[DD-RSH-CAM] hafnium silicate (I4₁/amd), Clᵢ (remark: this charge state isn't settled): Cl–O nearest-neighbour bond length for charge +5 = 1.43 Å, Cl–O nearest-neighbour bond length for charge +4 = 1.47 Å, Cl–O nearest-neighbour bond length for charge +1 = 1.78 Å, Cl–O nearest-neighbour bond length for charge 0 = 2.10 Å, Cl–Si nearest-neighbour bond length for charge -1 = 2.24 Å
[r2SCAN] anatase TiO2 (I41/amd), interstitial Cl (remark: this charge state isn't settled): Cl–O nearest-neighbour bond length for charge +5 = 1.51 Å